Simulation summary

With MACE-MPA-0 (machine-learned potential), we obtain for a neutral Cu-site vacancy (V$_{\mathrm{Cu}}$) in Ru$_{2}$NiCu (space group #10) (vs. pure elements, 32 atoms/cell) an energy of formation of 1.51 eV.
With SevenNet-l3i5 (machine-learned potential), we obtain for Sr$_{2}$Si$_{2}$S$_{5}$O (space group #139) (remark: doubtful: the cell and its end members may not have kept one structure) an E$_{mix}$ (ref. SrSiO$_{3}$ and SrSiS$_{3}$, both Pm$\bar{3}$m) of 33.54 meV atom⁻¹.
Calculations on IrAu$_{2}$Zn$_{5}$(100) surface (space group #139) (8.0 Å thick) with DFT (LDA) yield a density of states within about 0.2 eV of the Fermi energy of 0.271 states/eV per atom.
Calculations on a S-on-F substitution (S$_{\mathrm{F}}$) (2-fold site) in LiTl$_{4}$F$_{5}$ (space group #87) (1-in-15 replacement) with DFT-PBEsol yield a total spin magnetic moment of the cell of 1 Bohr magnetons and a largest on-site spin moment of 0.345 Bohr magnetons.
Calculations on Zn substituting for Mn in hexagonal MnCoGe (space group P63/mmc) (1 in 12) with DFT-r2SCAN yield a density of states within about 0.4 eV of the Fermi energy of 0.482 states/eV per atom, an electron spin polarization in an energy window around E$_{F}$ of -13.80 %, a total spin magnetic moment of the cell of 47.55 Bohr magnetons and a largest on-site spin moment of 3.662 Bohr magnetons.
With MACE-MPA-0 (machine-learned potential), we obtain for Sn$_{3}$PtTe$_{8}$ (space group #164) an elastic stiffness c44 of 5.16 GPa, a highest Gamma-point phonon wavenumber of the calculated cell of 144.2 1/cm, an E$_{mix}$ (ref. PtTe$_{2}$ and SnTe$_{2}$, both P$\bar{3}$m1) of 5.898 meV atom⁻¹, a Poisson's ratio (Voigt–Reuss–Hill average) of 0.410, a speed of sound (longitudinal, polycrystalline) of 2.651 km/s and a transverse elastic wave velocity in the polycrystal of 1.034 km/s.
Calculations on RhPdBi$_{4}$(101) surface (space group #123) (7.7 Å thick) with DFT-r2SCAN yield a calculated electronic band gap of 0.00 eV.
With WC, we obtain for a neutral interstitial Cu atom (Cu$_{\mathrm{i}}$) in CsRhSe$_{2}$ (space group #160) (vs. pure elements, 28 atoms/cell) (remark: doubtful: it includes the strain energy of another functional's geometry) an energy of formation of 1.87 eV.
With DFT-HSE06, we obtain for Lu2ZrTiO7 (space group Imma) (remark: doubtful: it includes the strain energy of another functional's geometry) an E$_{mix}$ (ref. Lu$_{2}$Ti$_{2}$O$_{7}$ and Lu$_{2}$Zr$_{2}$O$_{7}$, both Fd$\bar{3}$m) of 1.113 meV atom⁻¹.
With DFT-PBEsol, we obtain for a (10-10) film of Nb2IrAl3 (about 9 Å thick (on the ordered crystal's own axes), with Cu for the outermost Al) a work function of 4.16 eV.
Calculations on TiRhGe (space group P63/mmc) with DFT-HSE06 yield a calculated electronic band gap of 0.00 eV.
With PET-OMAD-S (machine-learned potential), we obtain for Sc$_{3}$RuPt$_{2}$(10$\bar{1}$0) surface (space group #164) (7.9 Å thick) an E$_{surf}$ of 1.72 J/m2.
Calculations on a film, in (10$\bar{1}$0) orientation, of AuPd$_{2}$InSn$_{2}$ (thickness: approx. 12 Å, indexing: ordered cell, substitution: Cu for outermost Sn) with DFT-r2SCAN yield a density of states within about 0.2 eV of the Fermi energy of 0.386 states/eV per atom.
Calculations on Hf$_{2}$Sn (space group #139) with PET-OMAD-S (machine-learned potential) yield an average volume per atom of 21.3 Å³/atom.
Calculations on a W-on-Cu substitution (W$_{\mathrm{Cu}}$) in 2H β-CuCNS (1-in-8 replacement) with M06-2X yield a calculated E$_{gap}$ (HOMO-LUMO) of 3.404 eV, a total spin magnetic moment of the cell of 1 Bohr magnetons and a largest on-site spin moment of 0.361 Bohr magnetons.
With TPSS, we obtain for SrCaMg8Ge6 (space group I4/mmm) (remark: doubtful: it includes the strain energy of another functional's geometry) an E$_{mix}$ (ref. SrMg$_{4}$Ge$_{3}$ and CaMg$_{4}$Ge$_{3}$, both P4/mmm) of 1.016 meV atom⁻¹.